[DFT (PBEsol)] ordered Sc₀.₅In₀.₅N (C2/m): mean electron mass = 0.44 m_e
[DFT (PBEsol)] Sr₂AuO₂I (R3̄m): mean electron mass = 0.58 m_e
[DFT (PBEsol)] Ag₂UO₄ (I4/mmm): mean electron mass = 0.40 m_e
[DFT (PBEsol)] ZnGe₄O₉ (C2): mean electron mass = 0.27 m_e
[DFT (PBEsol)] Cs₂BaZn₂Se₄ (C2/m): mean electron mass = 0.23 m_e
[r2SCAN meta-GGA] HgZn3SeTe3 (Amm2): mean electron mass = 0.10 m_e
[LDA (VWN)] LaSb₂O₄Cl (P4/mmm): mean electron mass = 0.29 m_e
[rVV10] AlBiCl6 (P312): mean electron mass = 1.29 m_e
[HSE06 hybrid DFT] ordered In₀.₆Ga₀.₄As₀.₈P₀.₂ (Cm): mean electron mass = 0.05 m_e
[OFR2] YGa₄N₅ (I4/m): mean electron mass = 0.26 m_e
[DFT (PBEsol)] ordered Cs₁.₅Rb₀.₅NaAs (P3m1): mean electron mass = 0.13 m_e
[HSE06 hybrid DFT] GaB₂P₃ (P3m1): mean electron mass = 0.32 m_e
[r2SCAN meta-GGA] CuHg₂AlS₄ (I4̄): mean electron mass = 0.10 m_e
[r2SCAN meta-GGA] Pb₄SnS₃Se₂ (Imm2) (remark: doubtful): mean electron mass = 0.14 m_e
[r2SCAN meta-GGA] Li₃TaSe₂Te₂ (Cmm2) (remark: doubtful): mean electron mass = 1.41 m_e
[MVS] CsLiZnTe₂ (P3m1): mean electron mass = 0.23 m_e
[TM] Sr2CdSe3 (Immm): mean electron mass = 0.19 m_e
[r2SCAN meta-GGA] ordered Rb₀.₅K₀.₅NaSe₀.₂₅S₀.₇₅ (I4mm): mean electron mass = 0.30 m_e
[DFT (PBEsol)] GaVO₄ (I4̄) (remark: doubtful: two programs disagree under PBEsol): mean electron mass = 2.34 m_e
[r2SCAN meta-GGA] ordered Ga₀.₅Al₀.₅As₀.₇₅Sb₀.₂₅ (Fmm2): mean electron mass = 0.15 m_e
[DFT (PBEsol)] Na₂ZnSnSeS₃ (Cm): mean electron mass = 0.22 m_e
[r2SCAN meta-GGA] KTlH₂Cl₄ (I422): mean electron mass = 0.59 m_e
[TASK] GaAl5P5As (Cm) (remark: doubtful): mean electron mass = 0.33 m_e
[HLE17] BiGeSbSe₄ (R3m): mean electron mass = 0.47 m_e
[MVS] KTlGeCl5Br (Imm2): mean electron mass = 0.51 m_e
[AM05] ordered Zn₀.₂₅Mg₀.₇₅Se₀.₂₅Te₀.₇₅ (Pmm2): mean electron mass = 0.17 m_e
[DFT (PBEsol)] Na₂InI₃ (Immm) (remark: doubtful): mean electron mass = 0.37 m_e
[DFT (PBEsol)] Rb₂NaInI₄ (P2/m): mean electron mass = 0.49 m_e
[DFT (PBEsol)] Ag₂HgCl₂Br₂ (C2): mean electron mass = 0.29 m_e
[DFT (PBEsol)] AgZnHgI₅ (P1): mean electron mass = 0.34 m_e
[HSE06+D3(BJ)] BiInS3 (Cmc21): mean electron mass = 0.54 m_e
[DFT (PBEsol)] La4S4TeSe (C2/m): mean electron mass = 0.70 m_e